gas-phase reaction SiCp(NMe2)3 → SiCp(NMe2)2 + NMe2 / CCSD(T)//PBE0-D3(BJ) (remark: not checked against measurements) / bond strength as the dissociation enthalpy at T = 298 K: 406.1 kJ mol⁻¹
gas-phase dissociative ionization e⁻ + Nb(NMe2)5 → Nb(NMe2)4 + NMe2⁺ + 2 e⁻ / B2GP-PLYP-D3(BJ)//ωB97X-D3(BJ) (remark: not checked against measurements; a ground state's spin is unsure; the ion is taken intact, though it has a lower isomer) / thermochemical threshold at 0 K: 11.16 eV
amorphous In-Ga oxide (In:Ga = 1:1), O atom (neighbours Ga at 1.87 Å (which has 4 O), In at 2.10 Å (6 O), In at 2.11 Å (6 O); H at 2.11 Å; 2.11 Å from the defect) at interstitial H (charge 0; as H on metal; nearest metals Ga at 1.9 Å, Ga at 2.5 Å, In at 2.7 Å, Ga at 2.7 Å and In at 2.7 Å) / HSE06 on r2SCAN geometries (remark: a learned potential made the glass; this form is never the stable one in HSE06) / isotropic hyperfine interaction constant of the ¹⁷O nucleus: -35.0 MHz / ¹⁷O hyperfine coupling Axx (smallest-magnitude principal value): -6.0 MHz / principal ¹⁷O HFCC (middle in magnitude): -7.0 MHz / ¹⁷O HFC tensor principal value of greatest magnitude: -93.0 MHz
Cu2O(100) with 5.6×10¹⁴ cm⁻² bridging OH (copper native oxide model), HfCl4 adsorbed on a full inhibitor layer of (dimethylamino)trimethylsilane (bound by SiMe3(NMe2) + H* → SiC3H9* + C2H7N; 2.8 per nm²), less one molecule per cell,, 1.43 nm² cell / rev-vdW-DF2//r2SCAN+rVV10 (remark: not checked against measurements; includes a rearrangement of the surface) / adsorption energy for molecular (undissociated) adsorption, negative if favorable: -1.33 eV